At the HSE06 hybrid DFT level, monoclinic TaNbO5 (Cm, monoclinic) shows a Ta–neighbour distance averaged over the 5 closest atoms of 1.926 Å and a Nb–neighbour distance averaged over the 5 closest atoms of 1.919 Å. According to DFT-LDA, a neutral Sb vacancy in La2Sb (P4/nmm) (24-atom cell, La-rich) (remark: doubtful: it includes the strain energy of another functional's geometry) has an E_form of 1.83 eV. At the HSE06 hybrid DFT level, the V_Sb^0 defect in rhombohedral Sr2SbBr (R-3m, rhombohedral) (28-atom supercell) (remark: doubtful) shows a net spin magnetic moment per cell of 1 μ_B. At the r2SCAN-L level, Hf6InN (R-3) shows a theoretical energy band gap of 0.00 eV. At the DFT (PBEsol) level, the CrB-type ScGa(1 0 0) surface (15.8 Å thick) shows a work function Φ of 3.63 eV. At the r2SCAN meta-GGA level, rhombohedral Zr2VCo3 (R-3m, rhombohedral) shows an elastic constant C33 of 331.7 GPa, an elastic constant C44 of 52.14 GPa, an isotropic Poisson ratio (VRH) of 0.306, a polycrystalline longitudinal sound velocity of 6.080 km/s, a transverse elastic wave velocity in the polycrystal of 3.212 km/s and a Debye temperature (elastic) of 442.8 K. According to optB88-vdW, the orthorhombic Al2O3(1 0 0) surface (Cmc21, orthorhombic) (14.6 Å thick) (remark: doubtful: it includes the strain energy of another functional's geometry) has a γ_surf of 2.26 J m⁻². Experiment gives Al2O3 (phase not stated) a mean surface energy of 0.905 J/m² (polycrystal). According to optPBE-vdW, tetragonal Cu2MoSe4 (I-42m, tetragonal) has a me* of 1.20 m₀.